Task: estimate the HSE06 hybrid DFT result for vanadium (V, which isn't a vacancy) on Ga's site in InGaZnO4 [P2/m] (Ga and Zn ordered in rows, charge +1, spin 1/2, about Cs symmetry, nucleus: In with 6 O at 2.14 to 2.22 Å, 3.63 Å from the atom with the most spin, mean of 2 alike) (remark: the isotropic part lacks core polarization).
Answer: principal ¹¹⁵In hyperfine coupling constant of smallest magnitude 38.3 MHz, indium-115 hyperfine tensor eigenvalue with the second-largest absolute value 38.4 MHz and principal ¹¹⁵In hyperfine coupling constant of largest magnitude 44.8 MHz

Q: What does RPBE//rev-vdW-DF2 give for the reaction Ru(PhEt)* + O* → Ru(cyclo[C(CH2CH2)CHCHCHCHCH])* + OH* on Ru(10-15) (PhEt: ethylbenzene)?
A: The activation barrier with respect to the separately adsorbed reactants is 1.99 eV.

Task: estimate the PBEsol (partly with r²SCAN force constants) + T-matrix and Boltzmann transport result for Mg on Ga's site in zinc-blende GaP [F-43m] (charge -1, no free-carrier scattering, 1e20 defects/cm³) (remark: the same calculation in r2SCAN missed its lab check on dopants that give free carriers; the defect's scattering is probably a little low).
Answer: phononic thermal conductivity k_ph at 200 K 76.0 W/m·K, phononic thermal conductivity k_ph at 400 K 40.5 W/m·K and phononic thermal conductivity k_ph at 600 K 27.4 W/m·K

Task: estimate the r²SCAN-D4//PBE0-D3(BJ) result for the gas-phase reaction Si(NMe2)4 + H2S → Si(NMe2)3(SH) + HNMe2 (remark: not checked against measurements).
Answer: enthalpy change of the reaction at 298 K 1.0 kJ mol⁻¹

Q: What does transition-state theory on optB88-vdW//r²SCAN+rVV10 give for the reaction benzotriazole → C6H4N3* + H* (by C-H scission) on clean W(110) (10 Pa gas pressure, 1.13 nm² cell) (remark: r2SCAN+rVV10 missed its lab check on sticking probabilities; assumes that the H is carried off; with estimated vibrations)?
A: The log10(net TOF / s⁻¹) at 150 °C, without competing reactions is 4.3, the log10(net TOF / s⁻¹) at 250 °C, without competing reactions is 4.3, the log10(net TOF / s⁻¹) at 350 °C, without competing reactions is 4.3 and the log10(net TOF / s⁻¹) at 450 °C, without competing reactions is 4.3.

Q: What does r²SCAN+rVV10 give for the reaction Si-F + H2 → Si-H + HF of one molecule with one Si-F bond in fluorinated silica glass (SiOF) at 7 at.% F (simulated as Si36F8O68) (at one 1.59 Å bond picked as typical, with the attacked Si bonded to 1 F and 3 O, and the leaving F to 1 Si, in the product) (remark: the glass is a bond-switching model)?
A: The atoms-in-molecules (AIM) charge on the Si undergoing attack is 3.12 e and the Bader charge on the attacking H atom of the molecule is -0.65 e.

Task: estimate the r²SCAN+rVV10 result for the reaction Zn(acac)* + F* → Zn vacancy + ZnF(acac)(g) at a top Zn atom (originally bonded to 5 F) on ZnF2(110) (1.65 nm² surface cell) (remark: not checked against measurements).
Answer: E_des(etch product) 3.93 eV

Task: estimate the ωB97M-V//PBE0-D3(BJ) result for the gas-phase reaction W(NMe2)6 → W(NMe2)5 + NMe2 (remark: not checked against measurements).
Answer: bond dissociation enthalpy, ΔH_298 211.9 kJ mol⁻¹, free energy change ΔG for the reaction at 298 K, 1 bar 141 kJ mol⁻¹, free energy change ΔG for the reaction at 500 K, 1 bar 94 kJ mol⁻¹ and free energy change ΔG for the reaction at 700 K, 1 bar 49 kJ mol⁻¹